DFT results

* Si–O bond cleavage in Si(OSiH₃)(OH)₂-OH (SiO₂ cluster model) by HF with HCl in aqueous solution, 3 further explicit waters, etchant at 1 mol/L, its parts already together, a second alternative to the lowest path found, associative path: LC-ωPBE-D3(BJ)/SMD//B3LYP-D4 (remark: this method missed its lab check) ΔG‡ at 25 °C (maximum rise in G from the reactants or any prior minimum) 63.1 kJ/mol
* rupture of the Si–N bond between SiF₂ and NH in ring SiF₂NH(SiH₂NH) (cluster model of silicon nitride) by H2O in water, 3 further explicit waters, in pure water, associative path: r²SCAN-D4/SMD//B3LYP-D4 (remark: this method missed its lab check; ωB97M-V's Si-N barriers are far below those from measured etch rates) ΔG‡ at 25 °C (maximum rise in G from the reactants or any prior minimum) 23.7 kJ/mol, common logarithm of the transition-state theory (TST) rate per bond per second in pure water at 25 °C 8.6